{"compound": "SnVS₂", "space_group": "R3̄m", "method": "r²SCAN", "reflectivity for light of wavelength 450 nm [%]": 38, "reflectivity for light of wavelength 550 nm [%]": 41, "reflectivity for light of wavelength 633 nm [%]": 46, "reflectivity for light of wavelength 650 nm [%]": 48}